triclinic C6H16F2N2O6SU (space group P-1) / r2SCAN+rVV10 / number of electrons in occupied 2p states per N atom 3.9 / barycentre of the filled part of the N 2p band referenced to the valence band edge E_v -6.52 eV / number of electrons in occupied 1s states per H atom 0.6 / barycentre of the filled part of the H 1s band referenced to the valence band edge E_v -4.79 eV / number of electrons in occupied 6d states per U atom 1.6 / barycentre of the filled part of the U 6d band referenced to the valence band edge E_v -3.32 eV
tetragonal SrRuIrSn2 (space group P4/nmm) / r2SCAN meta-GGA / density of states at the Fermi energy including spin-orbit interaction 0.58 per eV per atom